Q: What does r²SCAN give for LiMn2GeN (P4/mmm)?
A: The mass density is 5.60 g/cc, the energy relative to competing phases is -37 meV/atom, the cohesive energy is 3.82 eV/atom and the DOS at EF is 0.34 per eV per atom.

Task: estimate the r2SCAN+U result for K3V3O8 (P-3m1).
Answer: mass density 3.25 g/cc and energy relative to competing phases -18 meV/atom

Q: What does GGA-PBE give for CsBaNbSe4 (P21/m)?
A: The mass density is 4.21 g/cc, the energy relative to competing phases is -42 meV/atom and the cohesive energy is 4.22 eV/atom.

Task: estimate the r2SCAN+rVV10 result for Sr2CoO3F (I4mm).
Answer: mass density 5.29 g/cc, energy relative to competing phases 26 meV/atom and cohesive energy 5.35 eV/atom